Calculated properties

Crystal & Symmetry & System & Theory & Calculated band gap [eV] & measured \\
\hline
Ra$_{2}$Bi$_{4}$O$_{7}$I$_{2}$ & #1 & - & r²SCAN+rVV10 & 2.7 & - \\
LiIrS$_{2}$ & #164 & - & DFT (r2SCAN) & 1.4 & - \\
BaB$_{2}$O$_{4}$ & #19 & start: r²SCAN & GW (G0W0 from r²SCAN) & 7.9 & BaB2O4 (R3c): band gap = 6.2 eV (direct) \\
MgP$_{4}$ & #14 & - & DD-r²SCANH & 1.4 & - \\